Computed values

ordered W0.5Mo0.5S2 (space group P-3m1), interstitial Mo by r²SCAN+rVV10 with HSE06 band edges => transition level ε(+/0) measured from the VBM 1.12 eV, transition level ε(+/0) measured down from the CBM 0.22 eV
θ-aluminum oxide, O-vacancy-assisted migration of O-site N, q=+1 by DFT-HSE06 => migration energy along [0 1 0] 2.97 eV, energy of the highest-lying transition state in which the impurity atom moves 2.68 eV
ZWP (space group Pbcn), H interstitial defect, in the growth that favours it most by r²SCAN with HSE06 band edges => charge-state +1 formation energy (E_F at the VB maximum) -2.23 eV, charge-state 0 formation energy (E_F at the VB maximum) 1.67 eV, charge-state -1 formation energy (E_F at the VB maximum) 5.92 eV
monoclinic hafnia (space group P2_1/c), vacancy-Li pair (Va_Hf–Li_i) by DFT-HSE06 (remark: the atom fills the vacancy) => magnetic moment (q = -3) 0 μ_B
rutile (titania), P interstitial defect, in the growth that favours it most by r²SCAN with HSE06 band edges (remark: further charges may be stable) => defect formation energy E^f for a mid-gap Fermi level -4.53 eV
ordered Hg0.5Zn0.5S (space group Pmn2_1), S-site F, site 2a at 0 0.11 0.61, in the growth that favours it most by r²SCAN with HSE06 band edges => defect formation energy E^f for a mid-gap Fermi level 0.49 eV
TiGeO4 (space group P2_1/c), Ti-site Cr by DFT-HSE06 => transition level ε(+/0) measured from the VBM 0.30 eV, transition level ε(+/0) measured down from the CBM 2.92 eV, transition level ε(0/-) measured from the VBM 1.14 eV, transition level ε(0/-) measured down from the CBM 2.08 eV
Ba2LaAg5S6 (space group C2/m), La-site Mn, in the growth that favours it most by r²SCAN with HSE06 band edges => charge-state +1 formation energy (E_F at the VB maximum) 1.66 eV, charge-state -1 formation energy (E_F at the VB maximum) 1.46 eV, charge-state -2 formation energy (E_F at the VB maximum) 4.32 eV